First-principles data

When a (1 1 0) slab of ZnIn2GeN4 (Pmn2_1, no. 31) is calculated with r2SCAN+rVV10, the ionization energy is 5.43 eV.
When a (10-10) slab of La8Ti7Sb8SiO48 (P312, no. 149) is calculated with r²SCAN (remark: may be polar), the surface energy is 1.51 J/m2.
We ran HSE06 on Ag2ZnGeTe3Se (Cm, no. 8) and found that its calculated least direct gap is 0.42 eV.
When the (110) surface of Co6Sn2B (Fm-3m) is calculated with r²SCAN, the surface energy is 1.72 J/m2.
When the Pr-Cu-Ga compound PrCu3Ga2 (Cmmm, no. 65) is calculated with r²SCAN, the density is 8.01 g/cm³, the energy above competing phases is 7 meV/atom and the states at Fermi level is 0.37 per eV per atom.
When Rb2ErCl5 (Pnma) is calculated with r2SCAN+rVV10, the shear modulus is 10 GPa and the Young's modulus is 27 GPa.
When SmNiSi2 (Cmcm) is calculated with r²SCAN (remark: 4f moments left out), the net magnetic moment is 0.00 μB/atom.
When ScZrN2 (scandium zirconium nitride) (R-3m, no. 166) is calculated with r2SCAN+rVV10, the shear modulus is 177 GPa and the Young's modulus is 427 GPa.
We ran r²SCAN on a (1 5 1) slab of TaMoB (tantalum molybdenum boride) (Cmcm, no. 63) and found that its surface energy is 3.40 J/m2.
We ran LDA on NaZr2AsTe2 (R-3m, no. 166) and found that its net magnetic moment is 0.00 μB/atom.
We ran r²SCAN on TiNi2Rh (P4/mmm) and found that its net magnetic moment is 0.18 μB/atom.
We ran HSE06 on PbTb2I2 (lead terbium iodide) (P-3m1, no. 164) (remark: 4f levels left out) and found that its calculated least direct gap is 0.80 eV.
We ran PBEsol on TiRuGe (titanium ruthenium germanide) (Ima2, no. 46) and found that its net magnetic moment is 0.00 μB/atom.
When Mg2HgSe3 (P-4m2) is calculated with r2SCAN+rVV10, the net magnetic moment is 0.00 μB/atom.
When Li4Ni3Sn5O16 (lithium nickel tin oxide) (P1, no. 1) is calculated with r2SCAN+U, the shear modulus is 70 GPa and the Young's modulus is 180 GPa.
We ran r²SCAN on Hf2NiGe (P21/m) and found that its formation energy is -0.66 eV/atom.
When Cu16CoIn7O32 (copper cobalt indium oxide) (P1, no. 1) is calculated with r2SCAN+U, the formation energy is -1.07 eV/atom.
When a neutral oxygen vacancy in Sr3PaO6 (strontium protactinium oxide) (R-3, no. 148) (O-rich growth conditions) is calculated with r²SCAN, the formation energy is 0.62 eV.
We ran r²SCAN on the Ta-Fe-Ir compound TaFeIr2 (P4/mmm, no. 123) and found that its net magnetic moment is 0.00 μB/atom.
When MnPdF6 (manganese palladium fluoride) (R-3, no. 148) is calculated with r2SCAN+rVV10, the elongation of the equilibrium shape is 1.15 and the flatness of the equilibrium shape is 1.
We ran r²SCAN on the (123) surface of Rh5Ga6 (Immm) and found that its work function is 4.82 eV.
We ran PBEsol on the Zr-Co compound Zr2Co (I4/mcm, no. 140) and found that its net magnetic moment is 0.00 μB/atom.
We ran r2SCAN+rVV10 on a (0001) slab of rhombohedral arsenic telluride (against: water) and found that its semilocal ionisation energy is 4.81 eV and its semilocal electron affinity is 4.49 eV.
When MgMnTi2O6 (R3) is calculated with r²SCAN, the largest atomic moment is 4.05 μB, the magnetisation is 0.00 T and the lead of parallel spins over the best other order is -6 meV per magnetic atom.
When Li2BaSiSe4 (I-42m, no. 121) is calculated with r²SCAN, the volume is 25.3 Å³/atom.
When SrPbO2 (P21/m) is calculated with r²SCAN, the shear modulus is 14 GPa and the Young's modulus is 35 GPa.
When TaNi (Cmcm) is calculated with r²SCAN, the formation energy is -0.18 eV/atom.
When TaRu2Pt (P4/mmm) is calculated with r²SCAN, the density is 16.27 g/cm³, the energy above competing phases is -12 meV/atom, the cohesive energy is 7.06 eV/atom and the states at Fermi level is 0.70 per eV per atom.
When Sc5Se6 (scandium selenide) (C2/m, no. 12) is calculated with r²SCAN, the volume is 21.9 Å³/atom.
We ran r2SCAN+rVV10 on o'-phosphorus pentoxide and found that its shear modulus is 44 GPa and its Young's modulus is 101 GPa. Experimentally, P2O5 (amorphous) has a shear modulus of 12.1 GPa and a Young's modulus of 31.3 GPa (293 K).
When a (1 0 1) slab of Mn3CoB4 (manganese cobalt boride) (Pm, no. 6) is calculated with r²SCAN (remark: on the MnB side of (101), O next to Mn, H to B and Mn, at a higher saddle than the lowest, with the bond at 1.35 Å), the transition-state energy for splitting H2O in r2SCAN is 0.088 eV.
When orthorhombic molybdenum nickel boride is calculated with PBEsol, the bulk modulus is 320 GPa.